## PtPdSe₄ (P2₁/c, monoclinic), at 0.5 GPa
rev-vdW-DF2 results
lattice constant a: 5.790 Å
length of lattice vector b: 5.920 Å
unit-cell parameter c: 7.672 Å
theoretical density: 7.798 g cm⁻³
average nearest-neighbour interatomic distance: 2.447 Å
shortest Se–neighbor distance in the first coordination shell: 2.439 Å